First-principles data

When GaAlN2 (P3m1, No. 156) (+2% biaxial strain parallel to (11-20)) is calculated with SevenNet-0 (machine-learned potential), the total energy per atom referenced to zero strain is 9.613 meV per atom and the mean biaxial stress (tension positive) is 6.832 GPa.